Calculated properties

## rhombohedral Al1 Be9 Fe6 Nb3 Sc5 in R3m, rhombohedral
GGA-PBEsol results
mean atomic volume: 12.4 Å3/atom

## orthorhombic S1 Te2 in Fdd2, orthorhombic
r2SCAN+rVV10 results
mean atomic volume: 34.7 Å3/atom